Simulation summary

| Formula | Space group | Case | Method | Result |
|---|---|---|---|---|
| Si3S7 | P1 | - | r2SCAN+rVV10 | volume per atom 23.6 Å^3/atom |
| NbPO5 | Ima2 | - | r²SCAN | mass density 4.35 g cm⁻³; cohesive energy per atom 5.84 eV/atom |
| Sr₅O₄ (strontium oxide) | I4/m | - | r²SCAN | calculated band gap E_g 0.09 eV |
| strontium diiodide | Pbca | - | r2SCAN+rVV10 | bulk modulus B 21 GPa |
| LiBe4In4Al5Si6N20 | Pc | - | r²SCAN | shear modulus G 121 GPa; tensile modulus 301 GPa |
| ZnGaF₃ (zinc gallium fluoride) | R3̄c | - | r²SCAN | volume per atom 13.2 Å^3/atom |
| PtAu₂ZrO₅ (platinum gold zirconium oxide) | Pnma | - | r²SCAN | total magnetic moment per atom 0.00 μ_B/atom |
| Y₃ThSbO₅ | Imm2 | (105) slab | r²SCAN | surface energy σ 0.82 J m-2 |